DFT results

Q: What does a fit to the RPA's screening (on r2SCAN's bands) give for Ga7BN8 (#8)?
A: The screening wave vector is 1.43 Å⁻¹.

Task: estimate the a fit to the RPA's screening (on r2SCAN's bands) result for Mg2VN3 (Cmc21).
Answer: screening wave vector 1.34 Å⁻¹

Q: What does a fit to the RPA's screening (on r2SCAN's bands) give for Ag2BeSnS4 (#121)?
A: The screening wave vector is 1.27 Å⁻¹.

Task: estimate the a fit to the RPA's screening (on r2SCAN's bands) result for Sb2TeBr (#166).
Answer: screening wave vector 1.14 Å⁻¹

Q: What does a fit to the RPA's screening (on r2SCAN's bands) give for PrGaTe2 (P21/m)?
A: The screening wave vector is 1.21 Å⁻¹.

Task: estimate the a fit to the RPA's screening (on r2SCAN's bands) result for ordered Mg0.25Hg0.75Te (#215).
Answer: screening wave vector 1.10 Å⁻¹

Q: What does a fit to the RPA's screening (on r2SCAN's bands) give for CdZn4O5 (I-4m2)?
A: The screening wave vector is 1.35 Å⁻¹.

Q: What does a fit to the RPA's screening (on r2SCAN's bands) give for MgGa2GeN4 (#121)?
A: The screening wave vector is 1.40 Å⁻¹.

Task: estimate the a fit to the RPA's screening (on r2SCAN's bands) result for columbite CaNb2O6.
Answer: screening wave vector 1.41 Å⁻¹

Task: estimate the a fit to the RPA's screening (on r2SCAN's bands) result for BeSnP2 (#122).
Answer: screening wave vector 1.24 Å⁻¹

Q: What does a fit to the RPA's screening (on r2SCAN's bands) give for famatinite-type In0.25Ga0.75P?
A: The screening wave vector is 1.23 Å⁻¹.

Task: estimate the a fit to the RPA's screening (on r2SCAN's bands) result for BiCu3S3 (#19).
Answer: screening wave vector 1.29 Å⁻¹